First-principles data

Calculations on bis(ethylbenzene)molybdenum adsorbed on a full inhibitor layer of trimethoxy(propyl)silane (bound by Si(nPr)(OMe)3 + H* → SiC5H13O2* + CH4O; 2.8 per nm²), less one molecule per cell, on a-SiO₂ with a surface OH coverage of 4.1 per nm² (1.45 nm² cell) with r2SCAN+rVV10 (remark: one patch of a glass that a learned potential made; the slab has a lower form) yield a minimum H(molecule)–O(surface) distance of 2.36 Å, a vertical distance of the precursor's Mo above the undisturbed layer's highest heavy atom of 1.2 Å and an adsorbate net charge from Bader analysis of 0.03 e.